Computed values

[DFT-PBEsol] BaSrTi₂O₆ (Fm-3m), uniaxially strained by +3% along [111] (remark: doubtful): hole mass (harmonic mean over directions) = 1.143 m_e
[DFT-HSE06] AlBN₂ (Amm2): calculated smallest direct gap = 3.980 eV
[MACE-MPA-0 (machine-learned potential)] Y₂TaNbO₈ (C2), uniaxially strained by -1.5% along [001]: lowest optical phonon at the zone centre (negative if imaginary) = 113.1 cm⁻¹
[DFT-PBE] Ta₆BSi₂ (P-62m): density of states within about 0.2 eV of the Fermi level = 1.002 states/eV per atom
[HSE06@PBE] Al₂InGaO₆ (R3), uniaxially strained by -0.8% along [11-20]: calculated smallest direct gap = 4.813 eV
[DFT (LDA)] KNbCl6 (F-43m), +2.4% biaxial strain in the (001) plane, other dimensions held: energy relative to the unstrained cell = 3.524 meV/atom, mean in-plane stress, positive in tension = 0.789 GPa
[PBEsol+D3(BJ)] CsCu₂Br₃ (Cmcm): electron effective mass = 0.31 electron masses
[DFT (LDA)] CoPd3 (P63/mmc), on the lattice of CoNi3: magnetic moment = 0.68 μB per atom; vs measured: unstrained CoPd3 (phase not stated): saturation moment per atom = 0.84 μB
[HSE06@PBE] SnSi₂O₆ (C222), (001) plane strained biaxially by +3%: calculated smallest direct gap = 5.148 eV
[DFT-r2SCAN] KMnH3 (Pm-3m), spins ferromagnetic: largest spin moment on one atom = 4.206 μB
[DFT-PBE] ScAgS2 (R3m): volume = 21.1 Å³ per atom
[PET-OMat-S (machine-learned potential)] ordered Si₀.₅Ge₀.₅ (R-3m), uniaxially strained by +2% along [11-20]: volume = 22.2 Å³ per atom
[DFT-PBEsol] Fe₂PtNi₅ (Pmm2), uniaxially strained by +2% along [001]: density of states within about 0.4 eV of the Fermi level = 0.910 states/eV per atom, spin polarisation near the Fermi level = -54.83 %, largest spin moment on one atom = 2.915 μB, energy relative to the unstrained cell = 2.541 meV/atom, uniaxial stress, positive in tension = 3.659 GPa
[DFT (LDA)] ScNbZr₂F₆ (Amm2), at 1.5 GPa: calculated band gap = 0.00 eV
[DFT (LDA)] CdPbTe₂ (P3m1) (remark: doubtful): hole mass (harmonic mean over directions) = 0.438 m_e
[DFT-PBE] Ga₃PAsSb (P3m1) (remark: doubtful): shear modulus (Hill average) = 32.60 GPa, Young's modulus (Hill average) = 82.10 GPa, elastic constant C11 = 100.5 GPa, elastic constant C12 = 40.45 GPa, elastic constant C13 = 26.69 GPa, elastic constant C33 = 122.7 GPa